We ran HSE06 on r²SCAN geometries on an O atom (neighbours In at 2.09 Å (which has 4 O), In at 2.18 Å (5 O), In at 2.21 Å (6 O), In at 2.26 Å (5 O); 2.44 Å from the defect) at an O vacancy holding one H (charge +1; as H on metal; the missing O was bonded to 4 In; nearest metals In at 2.1 Å, In at 2.2 Å, In at 2.6 Å, In at 3.0 Å and In at 3.5 Å) in amorphous In-Zn mixed oxide with a molar In-to-Zn ratio of 2:1 (remark: such values missed their lab check; a learned potential made the glass) and found that its quadrupole coupling C_Q of ¹⁷O is -2.12 MHz and its field-gradient asymmetry η is 0.81.

We ran LAK on r²SCAN geometries on an O atom (bonded to 1 In, 1 Ga and 1 Zn; 3.14 Å from the defect) at an O vacancy holding one H (charge -1; as H on metal; the missing O was bonded to 1 In, 1 Ga and 1 Zn; nearest metals Zn at 2.0 Å, In at 2.1 Å, Ga at 2.2 Å, Ga at 2.6 Å and Ga at 2.9 Å) in amorphous InGaZnO4 (a-InGaZnO4) (remark: such values missed their lab check; a learned potential made the glass; it may ionize in a larger cell; metals trap two of the electrons, and in HSE06 such forms are almost never as stable as charge +1) and found that its quadrupole coupling C_Q of ¹⁷O is 4.38 MHz.

When an O atom (bonded to 4 Zn at 1.94 to 2.17 Å) in amorphous In-Zn mixed oxide with a molar In-to-Zn ratio of 1:3 (quenched structure 3, no defects) is calculated with r2SCAN meta-GGA (remark: such values missed their lab check; a learned potential made the glass), the quadrupole coupling C_Q of ¹⁷O is 2.59 MHz and the field-gradient asymmetry η is 0.33.

When an O atom (bonded to 1 In and 2 Zn; 2.88 Å from the defect) at interstitial H (charge +1; as a hydroxyl; nearest metals Zn at 2.5 Å, Zn at 2.5 Å, In at 2.8 Å, In at 2.9 Å and In at 3.1 Å) in amorphous In-Zn mixed oxide with a molar In-to-Zn ratio of 1:1 is calculated with HSE06 on r²SCAN geometries (remark: such values missed their lab check; a learned potential made the glass), the quadrupole coupling C_Q of ¹⁷O is 4.58 MHz.